Calculated properties

Cs2ZrI2Cl4 (I4/mmm)
functional: hybrid DFT (HSE06)
calculated energy gap: 3.48 eV